DFT results

Compound	Case	Theory	Remark	Result
Al2O3 (amorphous, 7.2 surface OH per nm²)	F atom (bonded to 2 Al of the surface) of reacted XeF2 (split into Xe (with no bond to the surface) and 2 × F (on Al)), adsorbed at an areal density of 0.90/nm²	r²SCAN on r²SCAN+rVV10 geometries	one small patch, and a learned potential made the glass; the surface is metastable, as it has a lower form; other products may be lower	Bader charge on F in the ground state -0.88 e; final-state partial charge on F from Bader analysis, including the charge of the core hole -0.05 e; Bader electrons gained by the adsorbate upon core-hole creation (overestimates the charge transfer) 0.13
SiO2 (amorphous, 4.1 surface OH per nm²)	F atom (in a molecule with no bond to the surface; bonded to Cl; accepting an H bond from O; one of 2 alike) of intact adsorbed ClF3, adsorbed at an areal density of 0.69/nm²	r²SCAN on r²SCAN+rVV10 geometries	one small patch, and a learned potential made the glass; the surface is metastable, as it has a lower form	Bader charge on F in the ground state -0.54 e; final-state partial charge on F from Bader analysis, including the charge of the core hole 0.05 e; Bader electrons gained by the adsorbate upon core-hole creation (overestimates the charge transfer) 0.17; full span of initial-state F 1s XPS shifts within the set of like atoms (highest − lowest) 0.49 eV
pristine surface of amorphous InGaZnO4	F atom (bonded to Xe, and to Ga of the surface) of intact adsorbed XeF2, adsorbed at an areal density of 0.86/nm²	r²SCAN on r²SCAN+rVV10 geometries	one small patch, and a learned potential made the glass; at best metastable, as a reacted form is lower; less sure, as electrons probably drifted into a level that the hole pulls down	final-state partial charge on F from Bader analysis, including the charge of the core hole -0.02 e; Bader electrons gained by the adsorbate upon core-hole creation (overestimates the charge transfer) 0.48
clean CoSi2(111) surface with Si–Co–Si trilayer termination	F atom (bonded to Si of the surface) of reacted WF6 (split into F5W (on Co and Si) and F (on Si)), adsorbed at an areal density of 0.91/nm²	r²SCAN on r²SCAN+rVV10 geometries	other products may be lower	Bader charge on F in the ground state -0.85 e; final-state partial charge on F from Bader analysis, including the charge of the core hole -0.09 e; Bader electrons gained by the adsorbate upon core-hole creation (overestimates the charge transfer) 0.37
hydroxylated m-HfO2(-111) with terminal and bridging OH coverages of 2.3 and 2.3 nm⁻²	F atom (bonded to Xe) of intact adsorbed XeF2, adsorbed at an areal density of 0.76/nm²	r²SCAN on r²SCAN+rVV10 geometries	at best metastable, as a reacted form is lower	Bader charge on F in the ground state -0.56 e